amorphous In-Zn oxide (In:Zn = 1:1), O atom (bonded to 3 In and 1 Zn; 3.99 Å from the defect) at interstitial H (charge -1; as H on metal; nearest metals In at 1.9 Å, In at 2.0 Å, In at 2.6 Å, In at 3.2 Å and In at 3.5 Å)
functional: r²SCAN
remark: not checked against measurements; a learned potential made the glass; usually not the lowest form at this charge; without the cell's charged background, about 0.2 eV higher per unit of positive charge; with the core hole its sign may differ
initial-state chemical shift of the O 1s binding energy from its mean in the defect-free film: -0.18 eV
O 1s binding energy shift in the initial-state approximation, relative to the same atom without the defect: -0.09 eV

amorphous In-Ga-Zn-O (In:Ga:Zn = 3:1:1), O atom (neighbours In at 2.14 Å (which has 6 O), In at 2.20 Å (6 O), In at 2.20 Å (5 O), In at 2.24 Å (6 O)), quenched sample no. 6, free of defects
functional: r²SCAN
remark: not checked against measurements; a learned potential made the glass
initial-state chemical shift of the O 1s binding energy from its mean in the defect-free film: 0.42 eV

amorphous InGaZnO4 (cooled at 3 K/ps), O atom (bonded to 2 In and 1 Zn; 3.46 Å from the defect) at an O vacancy holding one H (charge -1; as H on metal; the missing O was bonded to 2 In and 2 Zn; nearest metals In at 1.7 Å, Zn at 1.9 Å, In at 2.1 Å, Zn at 2.4 Å and Ga at 3.4 Å)
functional: r²SCAN
remark: not checked against measurements; a learned potential made the glass; it may ionize in a larger cell; metals trap two of the electrons, and in HSE06 such forms are almost never as stable as charge +1; without the cell's charged background, about 0.2 eV higher per unit of positive charge; with the core hole its sign may differ
initial-state chemical shift of the O 1s binding energy from its mean in the defect-free film: -0.41 eV
O 1s binding energy shift in the initial-state approximation, relative to the same atom without the defect: -0.01 eV

amorphous In-Ga-Zn oxide (In:Ga:Zn = 3:2:1), O atom (bonded to 2 In and 1 Ga; 3.42 Å from the defect) at interstitial H (charge -1; as a hydroxyl; nearest metals Ga at 2.4 Å, In at 2.8 Å, In at 3.0 Å, In at 3.2 Å and Ga at 3.2 Å)
functional: r²SCAN
remark: not checked against measurements; a learned potential made the glass; it may ionize in a larger cell; metals trap two of the electrons, and in HSE06 such forms are almost never as stable as charge +1; includes a lasting rearrangement of the glass; without the cell's charged background, about 0.2 eV higher per unit of positive charge; with the core hole its sign may differ
initial-state chemical shift of the O 1s binding energy from its mean in the defect-free film: -0.27 eV
O 1s binding energy shift in the initial-state approximation, relative to the same atom without the defect: 0.01 eV

amorphous In-Ga-Zn-O (In:Ga:Zn = 5:1:3), O atom (bonded to 2 In and 2 Zn; 3.28 Å from the defect) at an O vacancy (charge 0; the missing O was bonded to 1 In, 1 Ga and 1 Zn; nearest metals Ga at 1.4 Å, Zn at 1.6 Å, In at 2.1 Å, Zn at 3.3 Å and Zn at 3.4 Å)
functional: r²SCAN
remark: not checked against measurements; a learned potential made the glass; with the core hole its sign may differ
initial-state chemical shift of the O 1s binding energy from its mean in the defect-free film: 0.23 eV
O 1s binding energy shift in the initial-state approximation, relative to the same atom without the defect: -0.05 eV

amorphous In-Ga-Zn-O (In:Ga:Zn = 1:2:1), O atom (bonded to 2 In and 1 Ga; 2.54 Å from the defect) at an O vacancy with one H 2.4 Å away (charge -1; as H on metal; the missing O was bonded to 3 Ga; the metals nearest to the vacant site are Ga at 1.4 Å, Zn at 2.0 Å, Ga at 2.3 Å, Zn at 3.0 Å and Ga at 3.2 Å)
functional: r²SCAN
remark: not checked against measurements; a learned potential made the glass; metals trap two of the electrons, and in HSE06 such forms are almost never as stable as charge +1; without the cell's charged background, about 0.2 eV higher per unit of positive charge; with the core hole its sign may differ
initial-state chemical shift of the O 1s binding energy from its mean in the defect-free film: -0.13 eV
O 1s binding energy shift in the initial-state approximation, relative to the same atom without the defect: 0.12 eV

In-Zn-O in the amorphous phase (In:Zn at. ratio 1:2), O atom (bonded to 4 In; 2.63 Å from the defect) at an O vacancy (charge 0; the missing O was bonded to 2 In and 2 Zn; nearest metals Zn at 1.7 Å, In at 2.1 Å, In at 2.1 Å, Zn at 2.7 Å and Zn at 3.3 Å)
functional: r²SCAN
remark: not checked against measurements; a learned potential made the glass; it may ionize in a larger cell; with the core hole its sign may differ
initial-state chemical shift of the O 1s binding energy from its mean in the defect-free film: 0.11 eV
O 1s binding energy shift in the initial-state approximation, relative to the same atom without the defect: 0.20 eV

In-Ga-O in the amorphous phase (In:Ga at. ratio 2:1), O atom (bonded to 4 In; 2.97 Å from the defect) at an O vacancy holding one H (charge +1; as H on metal; the missing O was bonded to 4 In; nearest metals In at 2.0 Å, In at 2.3 Å, In at 2.4 Å, In at 2.5 Å and In at 3.3 Å)
functional: r²SCAN
remark: not checked against measurements; a learned potential made the glass; includes a lasting rearrangement of the glass; without the cell's charged background, about 0.2 eV higher per unit of positive charge; with the core hole its sign may differ
initial-state chemical shift of the O 1s binding energy from its mean in the defect-free film: -0.10 eV
O 1s binding energy shift in the initial-state approximation, relative to the same atom without the defect: 0.19 eV

Ga-Zn-O in the amorphous phase (Ga:Zn at. ratio 1:5), O atom (bonded to 1 Ga and 3 Zn; 2.95 Å from the defect) at interstitial H (charge +1; as a hydroxyl; nearest metals Zn at 2.3 Å, Zn at 2.3 Å, Zn at 2.5 Å, Zn at 2.6 Å and Zn at 2.6 Å)
functional: r²SCAN
remark: not checked against measurements; a learned potential made the glass; without the cell's charged background, about 0.2 eV higher per unit of positive charge; with the core hole its sign may differ
initial-state chemical shift of the O 1s binding energy from its mean in the defect-free film: 0.33 eV
O 1s binding energy shift in the initial-state approximation, relative to the same atom without the defect: 0.30 eV

In-Zn-O in the amorphous phase (In:Zn at. ratio 1:3), O atom (bonded to 2 In and 2 Zn; 2.80 Å from the defect) at an O vacancy with one H 3.5 Å away (charge -1; as H on metal; the missing O was bonded to 1 In and 3 Zn; the metals nearest to the vacant site are Zn at 1.5 Å, Zn at 2.0 Å, Zn at 2.1 Å, In at 2.1 Å and In at 3.5 Å)
functional: r²SCAN
remark: not checked against measurements; a learned potential made the glass; it may ionize in a larger cell; metals trap two of the electrons, and in HSE06 such forms are almost never as stable as charge +1; without the cell's charged background, about 0.2 eV higher per unit of positive charge; with the core hole its sign may differ
initial-state chemical shift of the O 1s binding energy from its mean in the defect-free film: -0.37 eV
O 1s binding energy shift in the initial-state approximation, relative to the same atom without the defect: 0.24 eV

amorphous In-Ga-Zn-O (In:Ga:Zn = 1:4:1), O atom (of a hydroxyl; neighbours Ga at 1.90 Å (which has 4 O), Ga at 2.05 Å (5 O); H at 0.984 Å; 0.98 Å from the defect) at interstitial H (charge +1; as a hydroxyl; nearest metals Ga at 2.4 Å, Ga at 2.4 Å, Ga at 2.8 Å, Zn at 3.0 Å and Ga at 3.1 Å)
functional: r²SCAN
remark: not checked against measurements; a learned potential made the glass; without the cell's charged background, about 0.2 eV higher per unit of positive charge; with the core hole its sign may differ
initial-state chemical shift of the O 1s binding energy from its mean in the defect-free film: 1.21 eV
O 1s binding energy shift in the initial-state approximation, relative to the same atom without the defect: 1.51 eV

amorphous In-Ga oxide (In:Ga = 1:2), O atom (bonded to 3 In and 1 Ga; 3.24 Å from the defect) at interstitial H (charge -1; as a hydroxyl; nearest metals In at 2.5 Å, In at 2.5 Å, Ga at 2.5 Å, Ga at 2.6 Å and In at 2.6 Å)
functional: r²SCAN
remark: not checked against measurements; a learned potential made the glass; metals trap two of the electrons, and in HSE06 such forms are almost never as stable as charge +1; without the cell's charged background, about 0.2 eV higher per unit of positive charge; with the core hole its sign may differ
initial-state chemical shift of the O 1s binding energy from its mean in the defect-free film: 0.01 eV
O 1s binding energy shift in the initial-state approximation, relative to the same atom without the defect: -0.57 eV